Computed values

Calculations on an isolated pair of neutral Sc and Au atoms (lowest electronic state found, relative to the separate atoms) with scalar-relativistic PBE0 (remark: not checked against measurements) yield an interaction energy (1.3 Å apart) of 39.56 eV, an interaction energy (1.4 Å apart) of 25.24 eV, an interaction energy (1.5 Å apart) of 15.82 eV, an interaction energy (1.6 Å apart) of 9.686 eV, an interaction energy (1.8 Å apart) of 2.624 eV and an interaction energy (2 Å apart) of -0.597 eV.
Calculations on a two-atom system of uncharged Mg and Ni in free space (lowest electronic state found, relative to the separated-atom limit) with scalar-relativistic r2SCAN (remark: not checked against measurements) yield an interaction energy (0.45 Å apart) of 902.5 eV, an interaction energy (0.5 Å apart) of 662.6 eV, an interaction energy (0.6 Å apart) of 380.3 eV, an interaction energy (0.7 Å apart) of 231.1 eV, an interaction energy (0.8 Å apart) of 141.0 eV and an interaction energy (0.9 Å apart) of 84.88 eV.
Calculations on a two-atom system of uncharged Nb and Cd in free space (lowest electronic state found, relative to the separated-atom limit) with scalar-relativistic Hartree-Fock (remark: not checked against measurements) yield an interaction energy (0.3 Å apart) of 11526.4 eV, an interaction energy (0.35 Å apart) of 7936.0 eV, an interaction energy (0.4 Å apart) of 5474.6 eV, an interaction energy (0.45 Å apart) of 3884.1 eV, an interaction energy (0.5 Å apart) of 2853.8 eV and an interaction energy (0.6 Å apart) of 1644.4 eV.
With scalar-relativistic CCSD(T), we obtain for a two-atom system of uncharged F and Y in free space (lowest electronic state found, relative to the separated-atom limit) (remark: not checked against measurements) an interaction energy (0.45 Å apart) of 981.1 eV, an interaction energy (0.5 Å apart) of 733.5 eV, an interaction energy (0.6 Å apart) of 423.2 eV, an interaction energy (0.7 Å apart) of 242.7 eV, an interaction energy (0.8 Å apart) of 139.3 eV and an interaction energy (0.9 Å apart) of 81.25 eV.